Task: estimate the rVV10 result for C$_{12}$H$_{10}$Cl$_{2}$HgN$_{2}$O$_{4}$ (#2).
Answer: formation energy -0.42 eV per atom

Q: What does hybrid DFT (HSE06) give for RuLa$_{3}$Si (#221)?
A: The formation energy is -0.25 eV per atom.

Task: estimate the DFT (r2SCAN) result for Al$_{4}$GaB$_{3}$P$_{8}$ (#8).
Answer: formation energy -0.37 eV per atom

Q: What does PET-OMAD-S (machine-learned potential) give for Pb$_{3}$Se$_{4}$ (#12)?
A: The formation energy is -0.29 eV per atom.

Task: estimate the PET-OMAD-S (machine-learned potential) result for In$_{4}$PAs$_{3}$ (#38).
Answer: formation energy -0.20 eV per atom

Task: estimate the DFT (PBEsol) result for Mn$_{3}$NbTe$_{4}$ (#215) (remark: doubtful).
Answer: formation energy -0.01 eV per atom

Q: What does MACE-MPA-0 (machine-learned potential) give for BiSr$_{2}$SbO$_{6}$ (#148)?
A: The formation energy is -2.21 eV per atom.

Q: What does MACE-MPA-0 (machine-learned potential) give for TaBi$_{2}$NaO$_{6}$ (#146) (R3 order with 29% unlike pairs)?
A: The formation energy is -2.04 eV per atom.

Task: estimate the SevenNet-l3i5 (machine-learned potential) result for ZnMg$_{2}$CdS$_{4}$ (#156).
Answer: formation energy -1.06 eV per atom

Q: What does DFT (r2SCAN) give for Cu$_{2}$PbBaSe$_{2}$F$_{2}$ (#99) (remark: doubtful: it includes the strain energy of another functional's geometry)?
A: The formation energy is -1.71 eV per atom.

Q: What does TPSS give for AgSrTeI (#129)?
A: The formation energy is -1.02 eV per atom.

Q: What does SCAN+rVV10 give for Al$_{6}$In$_{2}$As$_{7}$Sb (#156)?
A: The formation energy is -0.42 eV per atom.